HSE06 ΔSCF on r²SCAN+rVV10 geometries gives a Hf atom (bonded to 4 Cl, and to 2 O of the surface) of intact adsorbed HfCl4 on pristine surface of amorphous InGaZnO₄ (coverage 0.86 per nm²) (remark: not checked against measurements; one small patch, and a learned potential made the glass; less sure for a transition metal in a compound) a shift in Hf 4f7/2 core ionisation energy relative to hafnium attached to 4 Cl in HfCl₄ gas of -1.06 eV. r2SCAN predicts that SiO2 (space group P3121) (α-quartz structure, in biaxial tension in (10-10), equal strains in the plane, free along its normal) (remark: past the peak, where the crystal may have given way) has a length of the most stretched Si–O bond at 23% biaxial strain of 2.442 Å. rev-vdW-DF2//r²SCAN+rVV10 predicts that the reaction [C4H9S]* + Hf(NMe2)4 → NMe2* + [C4H9S]Hf(NMe2)3 (Hf(NMe2)4 = tetrakis(dimethylamido)hafnium) at a full inhibitor layer of butanethiol (bound by BuSH → C4H9S* + ½ H2; 5.6 per nm²), less one molecule per cell, on clean (100) surface of TiN (1.78 nm² cell) (remark: not checked against measurements; from a constrained structure, not a true saddle; the reference layer relaxed to a lower form) has an apparent activation energy relative to the separated reactants of 3.11 eV. binary-encounter-Bethe (BEB) theory on Hartree-Fock orbitals with an ωB97M-V threshold predicts that gaseous SiMe2(NC4H8) (name: dimethyl(pyrrolidino)silicon) (remark: not checked against measurements) has an electron-impact TICS at 8 eV of 0.404 Å², an electron-impact TICS at 10 eV of 0.859 Å², an electron-impact TICS at 12 eV of 1.45 Å², an electron-impact TICS at 15 eV of 3.19 Å², an electron-impact TICS at 20 eV of 7.79 Å² and an electron-impact TICS at 30 eV of 14.6 Å².